DFT results

Q: What does MS0 give for a Sb substitutional on Te in stannite HgCu$_{2}$SiTe$_{4}$ [I$\bar{4}$2m] (on 1 of 16 sublattice sites) (remark: doubtful: it includes the strain energy of another functional's geometry)?
A: The energy of substitution is 0.67 eV.

Q: What does LDA give for a P substitutional on C (site 2 of 4) in rhombohedral SnSi$_{5}$C$_{6}$ [R3] (on 1 of 24 sublattice sites) (remark: doubtful: it includes the strain energy of another functional's geometry)?
A: The energy of substitution is 2.05 eV.

Q: What does HSE06+D3(BJ) give for an As substitutional on Se in hexagonal SbSeCl [P6$_{3}$mc] (on 1 of 18 sublattice sites)?
A: The energy of substitution is 1.47 eV.

Task: estimate the vdW-DF2 result for a Br substitutional on O (next to 2 Sc and 1 Ta) in wolframite-type TaScO$_{4}$ (on 1 of 16 sublattice sites) (remark: doubtful: it includes the strain energy of another functional's geometry).
Answer: energy of substitution 6.50 eV

Task: estimate the SevenNet-l3i5 (machine-learned potential) result for an As substitutional on Sb in tetragonal Sr$_{4}$SbP$_{2}$ [I$\bar{4}$2d] (on 1 of 4 sublattice sites).
Answer: energy of substitution -0.27 eV

Q: What does PET-OMat-S (machine-learned potential) give for a Ru substitutional on Ir (13-fold site) in tetragonal Ir$_{6}$Ti$_{2}$B [P4/mmm] (on 1 of 24 sublattice sites)?
A: The energy of substitution is 0.30 eV.

Q: What does PET-OMAD-S (machine-learned potential) give for Cd substituting for In in LaPdIn4Ga2 [P4/mmm] (1 in 16)?
A: The energy of substitution is -0.10 eV.

Task: estimate the SG4 result for a Cl substitutional on Te (site 4 of 4) in triclinic Pb$_{7}$SSe$_{2}$Te$_{4}$ [P1] (on 1 of 8 sublattice sites) (remark: doubtful: it includes the strain energy of another functional's geometry).
Answer: energy of substitution -0.47 eV

Task: estimate the optPBE-vdW result for a Pb substitutional on Sb in hexagonal Zr$_{5}$Sb$_{3}$As [P6$_{3}$/mcm] (on 1 of 12 sublattice sites) (remark: doubtful: it includes the strain energy of another functional's geometry).
Answer: energy of substitution 0.77 eV

Task: estimate the MACE-MPA-0 (machine-learned potential) result for a Nb substitutional on Mo in GaMo$_{2}$C MAX phase [P6$_{3}$/mmc] (on 1 of 16 sublattice sites).
Answer: energy of substitution -0.84 eV

Q: What does r2SCAN give for a Ge substitutional on Si in orthorhombic Sc$_{2}$SiS [Cmcm] (on 1 of 8 sublattice sites)?
A: The energy of substitution is 0.00 eV.

Q: What does MACE-MPA-0+D3(BJ) (machine-learned potential) give for a P substitutional on O (site 7 of 8) in monoclinic Nb$_{3}$AgO$_{8}$ [Cm] (on 1 of 24 sublattice sites)?
A: The energy of substitution is 5.70 eV.

Task: estimate the LDA result for Na substituting for Hg in CuHg2GaSe4 [I-42m] (1 in 8) (remark: doubtful: it includes the strain energy of another functional's geometry).
Answer: energy of substitution -0.86 eV

Q: What does PBEsol give for a Mo substitutional on Ga in cubic GaAs (on 1 of 16 sublattice sites)?
A: The energy of substitution is 2.87 eV.

Q: What does r2SCAN+rVV10 give for an As substitutional on Si (next to 4 Si) in tetragonal SiSn [I$\bar{4}$] (on 1 of 15 sublattice sites) (remark: doubtful: it includes the strain energy of another functional's geometry)?
A: The energy of substitution is 0.81 eV.

Q: What does TM give for a Si substitutional on N (next to 1 Al and 3 Ga) in tetragonal Al$_{2}$Ga$_{5}$InN$_{8}$ [P$\bar{4}$m2] (on 1 of 16 sublattice sites) (remark: doubtful: it includes the strain energy of another functional's geometry)?
A: The energy of substitution is 5.13 eV.

Task: estimate the r2SCAN result for a Cd substitutional on In in pyrochlore In$_{2}$Si$_{2}$O$_{7}$ (on 1 of 8 sublattice sites).
Answer: energy of substitution 2.64 eV

Task: estimate the r2SCAN result for a S substitutional on P (site 2 of 2) in rhombohedral ZrP [R3m] (on 1 of 14 sublattice sites).
Answer: energy of substitution -0.32 eV

Task: estimate the SOGGA result for Be substituting for Si (site 2 of 2) in SiO2 [Ibam] (1 in 12) (remark: doubtful: it includes the strain energy of another functional's geometry).
Answer: energy of substitution 6.71 eV

Task: estimate the PBEsol result for Se substituting for O (site 3 of 3) in La2ZnTiO6 [P21/c] (1 in 24).
Answer: energy of substitution 4.95 eV

Task: estimate the HSE06 result for a Cd substitutional on Pd in orthorhombic InPdSr [Pnma] (on 1 of 8 sublattice sites) (remark: doubtful: it includes the strain energy of another functional's geometry).
Answer: energy of substitution 1.12 eV

Task: estimate the r2SCAN result for a Ta substitutional on vanadium in pyrochlore V$_{2}$Y$_{2}$O$_{7}$ (on 1 of 8 sublattice sites).
Answer: energy of substitution -2.17 eV

Task: estimate the r2SCAN result for Cl substituting for S in La2SeS [P4/mmm] (1 in 8).
Answer: energy of substitution 1.09 eV

Task: estimate the SCAN result for a Pt substitutional on Ir in trigonal Al$_{6}$IrSi$_{2}$ [P31m] (on 1 of 6 sublattice sites) (remark: doubtful: it includes the strain energy of another functional's geometry).
Answer: energy of substitution -0.24 eV

Q: What does r2SCAN give for a Sn substitutional on Cr (site 1 of 2) in rhombohedral TiCr$_{2}$MnSe$_{6}$ [R3] (on 1 of 6 sublattice sites)?
A: The energy of substitution is 1.40 eV.

Q: What does LDA give for an Au substitutional on Al in α-Al$_{2}$O$_{3}$ (on 1 of 16 sublattice sites) (remark: doubtful: it includes the strain energy of another functional's geometry)?
A: The energy of substitution is 10.81 eV.

Task: estimate the r2SCAN result for a Ge substitutional on Ti in tetragonal Au$_{2}$Ti [I4/mmm] (on 1 of 9 sublattice sites).
Answer: energy of substitution 2.11 eV

Q: What does r2SCAN+rVV10 give for Bi substituting for Ti (5-fold site) in TiO2(B) [C2/m] (1 in 12) (remark: doubtful: it includes the strain energy of another functional's geometry)?
A: The energy of substitution is 8.39 eV.

Task: estimate the HSE06 result for a Re substitutional on Mo (next to 2 Mo and 6 V) in rhombohedral Mo$_{4}$V$_{3}$ [R$\bar{3}$] (on 1 of 16 sublattice sites).
Answer: energy of substitution -0.89 eV

Task: estimate the rVV10 result for a Sb substitutional on vanadium in 1T-VS$_{2}$ [P$\bar{3}$m1] (on 1 of 9 sublattice sites).
Answer: energy of substitution 2.57 eV

Q: What does r2SCAN+D3(BJ) give for Sn substituting for In in Ag2InSe2S [Cc] (1 in 6) (remark: doubtful: it includes the strain energy of another functional's geometry)?
A: The energy of substitution is 0.10 eV.

Q: What does r2SCAN give for a N substitutional on Se (site 4 of 4) in monoclinic Sn$_{2}$Pb$_{5}$Se$_{7}$ [C2/m] (on 1 of 14 sublattice sites)?
A: The energy of substitution is 3.51 eV.